Calculated properties

hybrid DFT (HSE06) run on an O vacancy in amorphous InGaZnO4 (cooled at 3 K/ps), Fermi level at the conduction band minimum, against ½O2 (remark: a learned potential made the glass; not checked against measurements) finished: sample-to-sample standard deviation of the lowest-energy-site formation energy, charge state +2 = 0.25 eV, sample-to-sample standard deviation of the lowest-energy-site formation energy, charge state 0 = 0.15 eV